Calculations on an omega-phase hafnium(0001) slab (10.1 Å film) with revPBE yield a density of states within about 0.2 eV of the Fermi energy of 0.769 states/eV per atom.
With GGA-PBEsol, we obtain for the (001) surface of Hf2TiN3 (Immm) (14.0 Å film) a density of states within about 0.2 eV of the Fermi energy of 0.492 states/eV per atom.
Calculations on a tetragonal Li2Sn5(100) slab (P4/mbm) (15.3 Å film) with RPBE yield a density of states within about 0.2 eV of the Fermi energy of 0.414 states/eV per atom.
With GGA-PBEsol, we obtain for the (100) surface of orthorhombic OsB2 (Pmmn) (5.7 Å film) a density of states within about 0.2 eV of the Fermi energy of 0.338 states/eV per atom.
With r²SCAN, we obtain for a tetragonal AlNiRuTi(110) slab (P4mm) (6.4 Å film) a density of states within about 0.2 eV of the Fermi energy of 0.444 states/eV per atom.
With GGA-PBE, we obtain for hexagonal BiCu2Sn (P-6m2) a density of states within about 0.2 eV of the Fermi energy of 0.405 states/eV per atom.
Calculations on a C49 titanium disilicide(001) slab (8.9 Å film) with rSCAN yield a density of states within about 0.2 eV of the Fermi energy of 0.314 states/eV per atom.
Calculations on the (0001) surface of Ti2O3 (R-3c) (6.9 Å film) with DFT-LDA yield a density of states within about 0.2 eV of the Fermi energy of 1.161 states/eV per atom.
With GGA-PBEsol, we obtain for a delta-Al3Ni2(10-10) slab (3.5 Å film) a density of states within about 0.2 eV of the Fermi energy of 0.695 states/eV per atom.
With DFT-LDA, we obtain for a monoclinic MgPb(100) slab (C2/m) (11.0 Å film) (remark: doubtful) a density of states within about 0.2 eV of the Fermi energy of 0.470 states/eV per atom.
With r2SCAN+SOC, we obtain for a cubic NaTh3(111) slab (Pm-3m) (8.6 Å film) a density of states within about 0.2 eV of the Fermi energy of 1.754 states/eV per atom.
Calculations on a ThCr2Si2-type As2BaRu2(101) slab (7.9 Å film) with GGA-PBE yield a density of states within about 0.2 eV of the Fermi energy of 0.933 states/eV per atom.
Calculations on a trigonal Al2CHf4N(11-20) slab (P-3m1) (8.0 Å film) with vdW-DF-C09 yield a density of states within about 0.2 eV of the Fermi energy of 0.605 states/eV per atom.
With GGA-PBE, we obtain for a (100) film of NiSi (about 8 Å thick, with Ge for the outermost Si) a density of states within about 0.2 eV of the Fermi energy of 0.558 states/eV per atom.
Calculations on a monoclinic MoSi6W2(001) slab (C2/m) (17.9 Å film) with AM05 yield a density of states within about 0.2 eV of the Fermi energy of 0.355 states/eV per atom.
Calculations on monoclinic GeNiPdSi (P2_1/m) with GGA-PBE yield a density of states within about 0.2 eV of the Fermi energy of 0.364 states/eV per atom.
With WC, we obtain for a rhombohedral AlCu(11-20) slab (R-3m) (5.5 Å film) (remark: doubtful) a density of states within about 0.2 eV of the Fermi energy of 0.413 states/eV per atom.
Calculations on a freestanding sheet of orthorhombic S4TaW (Pmma) (1 layer) with r2SCAN+SOC yield a density of states within about 0.2 eV of the Fermi energy of 0.376 states/eV per atom.
With GGA-PBEsol, we obtain for a tetragonal ordered Hf0.5Zr0.5C(100) slab (P4/nmm) (6.6 Å film) a density of states within about 0.2 eV of the Fermi energy of 0.294 states/eV per atom.
Calculations on a rhombohedral HoSb2Sc(11-20) slab (R-3m) (4.2 Å film) with GGA-PBEsol yield a density of states within about 0.2 eV of the Fermi energy of 1.214 states/eV per atom, a near-E_F spin polarization of -54.84 % and a largest local spin magnetic moment μ_spin of 3.527 μ_B.
Calculations on an orthorhombic CuNiZn2(110) slab (Pmmm) (4.2 Å film) with r²SCAN (remark: doubtful) yield a density of states within about 0.2 eV of the Fermi energy of 0.543 states/eV per atom.
With PBEsol+D3(BJ), we obtain for a (110)-oriented surface of aluminum (Al) (8.5 Å film) (remark: doubtful) a density of states within about 0.2 eV of the Fermi energy of 0.580 states/eV per atom.
Calculations on a tetragonal HfN3Zr2(110) slab (I4/mmm) (4.5 Å film) with GGA-PBEsol yield a density of states within about 0.2 eV of the Fermi energy of 0.455 states/eV per atom.
With GGA-PBE, we obtain for a cubic Al3Cu(111) slab (Pm-3m) (11.4 Å film) (remark: doubtful) a density of states within about 0.2 eV of the Fermi energy of 0.388 states/eV per atom.
Calculations on an orthorhombic ordered PtGe0.5Si0.5(100) slab (Pmn2_1) (5.5 Å film) with optB88-vdW yield a density of states within about 0.2 eV of the Fermi energy of 0.464 states/eV per atom.
Calculations on delta′-niobium mononitride with r²SCAN yield a density of states within about 0.2 eV of the Fermi energy of 0.177 states/eV per atom and a Fermi-surface average of v_F of 4.859 10⁵ m/s.
Calculations on the (110) surface of TaRuNiAl (P4mm) (8.4 Å film) with GGA-PBEsol yield a density of states within about 0.2 eV of the Fermi energy of 0.738 states/eV per atom.
Calculations on a (001)-oriented surface of orthorhombic zirconium digermanide (ZrGe2) (Cmcm) (9.4 Å film) with GGA-PBEsol (remark: doubtful) yield a density of states within about 0.2 eV of the Fermi energy of 0.359 states/eV per atom.
With GGA-PBE, we obtain for a (10-10) film of TaN (about 8 Å thick) a density of states within about 0.2 eV of the Fermi energy of 0.373 states/eV per atom.
Calculations on the (001) surface of Ni2Cu3 (C2/m) (7.9 Å film) with GGA-PBEsol yield a density of states within about 0.2 eV of the Fermi energy of 1.199 states/eV per atom.
Calculations on a fluorite-type cobalt disilicide(111) slab (15.3 Å film) with GGA-PBE yield a density of states within about 0.2 eV of the Fermi energy of 0.450 states/eV per atom.
Calculations on a freestanding sheet of rhombohedral ReSTe (R3m) (3 layers) with r2SCAN+rVV10+SOC yield a density of states within about 0.2 eV of the Fermi energy of 0.792 states/eV per atom.